First-principles data

| Crystal | Case | Method | Remark | Reaction energy of the ligand's uptake [eV] |
|---|---|---|---|---|
| α-AlF3(01-12) with one extra AlF3 formula unit | reaction Al* + F* + CH3COOH(g) → Al(CH3COO)* + HF(g) at the added Al atom (originally bonded to 5 F), 1.92 nm² supercell | r2SCAN+rVV10 | not checked against measurements; a state may be metastable | -0.46 |